First-principles data

With rSCAN, we obtain for orthorhombic GeSiCSn (Pmn2_1) (ε_[100] = +1.5%, uniaxial) a density of states within about 0.2 eV of the Fermi level of 0.264 states/eV per atom.
Calculations on face-centered cubic elemental antimony with PBEsol+SOC yield a density of states within about 0.2 eV of the Fermi level of 0.681 states/eV per atom and a mean Fermi velocity of 13.77 10⁵ m/s.
With PBEsol, we obtain for orthorhombic Al2Ag3Ni3 (Pmm2) (biaxial ε∥ = +2%, (001) plane) a density of states within about 0.2 eV of the Fermi level of 0.601 states/eV per atom.
Calculations on trigonal PtSnVSe6 (P3m1) (+1.5% [11-20] uniaxial strain, lateral dimensions fixed) with rev-vdW-DF2 yield a density of states within about 0.2 eV of the Fermi level of 0.380 states/eV per atom, a spin polarisation near the Fermi level of 70.82 %, a largest spin moment on one atom of 1.446 μB, an energy relative to the unstrained cell of 1.628 meV/atom and a uniaxial stress, positive in tension of 1.565 GPa.
Calculations on orthorhombic BaPd2SbBi (Pmm2) (biaxial ε∥ = +2.4%, (001) plane) with LDA yield a density of states within about 0.2 eV of the Fermi level of 0.567 states/eV per atom.
With r²SCAN+D3(BJ), we obtain for trigonal ZrHf2Se4Te2 (P3m1) (biaxial ε∥ = +2%, (0001) plane) a density of states within about 0.2 eV of the Fermi level of 0.181 states/eV per atom, an energy relative to the unstrained cell of 6.710 meV/atom and a mean in-plane stress, positive in tension of 2.089 GPa.
With PW91, we obtain for trigonal PtPdCo (P3m1) a density of states within about 0.2 eV of the Fermi level of 1.116 states/eV per atom, a mean Fermi velocity of 3.661 10⁵ m/s, a spin polarisation near the Fermi level of -66.00 % and a largest spin moment on one atom of 2.010 μB.
With PBE, we obtain for B2 TaRu a density of states within about 0.2 eV of the Fermi level of 1.556 states/eV per atom and a mean Fermi velocity of 3.011 10⁵ m/s.
With PBE, we obtain for orthorhombic ordered W0.5Mo0.5GeSi (Cmmm) (+2.25% [100]/[010] shear strain) a density of states within about 0.2 eV of the Fermi level of 0.168 states/eV per atom, an energy relative to the unstrained cell of 3.947 meV/atom and a shear stress of 3.798 GPa.
Calculations on tetragonal FeMgO2 (P4/mmm) with r²SCAN yield a density of states within about 0.2 eV of the Fermi level of 0.276 states/eV per atom, a mean Fermi velocity of 4.465 10⁵ m/s, a spin polarisation near the Fermi level of -61.52 % and a largest spin moment on one atom of 3.245 μB.
With WC, we obtain for tetragonal CuGa2 (P4/mmm) (cell parameters taken from Al2Cu) a density of states within about 0.2 eV of the Fermi level of 0.340 states/eV per atom and a mean Fermi velocity of 10.75 10⁵ m/s.
With WC, we obtain for BiSbO4 (P-4m2) (at 5 GPa) a density of states within about 0.2 eV of the Fermi level of 0.185 states/eV per atom.
With vdW-DF-cx, we obtain for cubic Ir3Ta (Pm-3m) (cell parameters taken from FeIr3) a density of states within about 0.2 eV of the Fermi level of 0.321 states/eV per atom, a mean Fermi velocity of 6.850 10⁵ m/s, a shear modulus (Hill average) of 293.8 GPa, a Young's modulus (Hill average) of 741.2 GPa, an elastic constant C11 of 791.3 GPa and an elastic constant C12 of 381.6 GPa.
Calculations on rhombohedral Al2Ti5C3 (R-3m) ((0001)-plane biaxial strain: +3%, cell clamped out of plane) with r²SCAN yield a density of states within about 0.2 eV of the Fermi level of 0.281 states/eV per atom.
With r²SCAN, we obtain for tetragonal AgO (argentic oxide) (P4_2/mmc) (biaxial ε∥ = +1.5%, (001) plane) a density of states within about 0.2 eV of the Fermi level of 0.421 states/eV per atom, a mean Fermi velocity of 3.700 10⁵ m/s, an energy relative to the unstrained cell of 1.946 meV/atom and a mean in-plane stress, positive in tension of 1.675 GPa.
Calculations on monoclinic Al3Ag5 (C2) (cell parameters taken from Mg5Al3) with PBEsol (remark: doubtful) yield a density of states within about 0.2 eV of the Fermi level of 0.382 states/eV per atom.